Formula; Functional; Remark; Result
amorphous Mg₂Nb₂O₇/4H-SiC stack; r2SCAN with hybrid band edges; a learned potential made the glass; valence band offset (barrier for holes) 2.581 eV
P3̄1c Ti₆O(0001)/F4̄3m gallium antimonide (111)A Schottky contact; r2SCAN+rVV10 with HSE06 band edges; this method failed a lab check: a barrier's change between two metals on one substrate; "Schottky barrier height for electrons 0.25 eV; Schottky barrier height for holes 0.37 eV"
P6₃/mmc praseodymium(0001)/P6₃mc aluminum nitride (101̄0) Schottky contact; r2SCAN+rVV10 with HSE06 band edges; "this method failed a lab check: a barrier's change between two metals on one substrate; 4f levels left out"; "Schottky barrier height for electrons 2.44 eV; Schottky barrier height for holes 3.20 eV"
lead hafnate/Pb0.5Ca0.5SnO3 on Pb0.5Ca0.5SnO3(001); a dielectric-dependent hybrid + spin-orbit coupling; -; "valence band offset Ev(PbHfO₃) − Ev(Ca₀.₅Pb₀.₅SnO₃) 0.019 eV; calculated bandgap of PbHfO₃ 3.087 eV; calculated bandgap of Pb0.5Ca0.5SnO3 3.340 eV"
Fd-3m Si(111) on Pmn21 Ag3PSe4(010); r2SCAN+rVV10 with HSE06 band edges; -; "valence band offset Ev(Si) − Ev(Ag₃PSe₄) 0.16 eV; conduction band offset Ec(Si) − Ec(Ag₃PSe₄) -0.05 eV"
single-layer lead iodide contacted by palladium ditelluride; r2SCAN+rVV10 with HSE06 band edges; this method failed a lab check: a barrier's change between two contacts, against spectra; Schottky barrier height for holes 2.076 eV
rhenium monosilicide/silicon(110) interface, with interfacial C; r2SCAN with HSE06 band edges; this method failed its lab check; "Schottky barrier height for electrons 0.52 eV; Schottky barrier height for holes 0.60 eV"
AlAs0.4375Sb0.5625/Al0.1875Ga0.8125As0.5625Sb0.4375 on AlAs0.4375Sb0.5625(001); HSE06 + spin-orbit coupling; -; "conduction band offset Ec(Al₀.₁₈₇₅Ga₀.₈₁₂₅As₀.₅₆₂₅Sb₀.₄₃₇₅) − Ec(AlAs₀.₄₃₇₅Sb₀.₅₆₂₅) -0.339 eV; valence band offset Ev(AlAs₀.₄₃₇₅Sb₀.₅₆₂₅) − Ev(Al₀.₁₈₇₅Ga₀.₈₁₂₅As₀.₅₆₂₅Sb₀.₄₃₇₅) -0.364 eV; calculated bandgap of AlAs₀.₄₃₇₅Sb₀.₅₆₂₅ 1.515 eV; calculated bandgap of Al₀.₁₈₇₅Ga₀.₈₁₂₅As₀.₅₆₂₅Sb₀.₄₃₇₅ 0.813 eV"
P4̄m2 InGaP₂(112) [zincblende (110)]/P4̄m2 HgCdTe₂(100) [zincblende (110)] interface; r2SCAN+rVV10 with HSE06 band edges; -; "valence band offset Ev(InGaP₂) − Ev(HgCdTe₂) -0.11 eV; conduction band offset Ec(InGaP₂) − Ec(HgCdTe₂) 1.24 eV"
TaPt₂/beryllium telluride (001) interface; r2SCAN with HSE06 band edges; this method failed its lab check; "Schottky barrier height for electrons 2.09 eV; Schottky barrier height for holes 0.32 eV"
F4̄3m gallium antimonide (110)/P6₂22 chromium disilicide (101̄0) interface; r2SCAN+rVV10; -; closest atomic contact across the interface 2.60 Å
gold/cadmium telluride (001) interface; r²SCAN; -; interface energy 0.69 J/m^2
R-3m TlSbTe2(10-14) on P4/nmm PrOCl(001); r2SCAN+rVV10; -; "work of separation 0.27 J/m^2; closest atomic contact across the interface 3.41 Å; dipole potential step across the interface -0.01 eV"
rhodium monoarsenide/zinc telluride (110) interface; r²SCAN; -; interface energy 0.86 J/m^2
Pm3̄m CuAu₃(111)/Pnna bismuth niobate (010) interface; r2SCAN+rVV10; this method failed a lab check: work of separation; work of separation 0.47 J/m^2
NiSi on CdSe(0001); r²SCAN; -; interface energy 1.42 J/m^2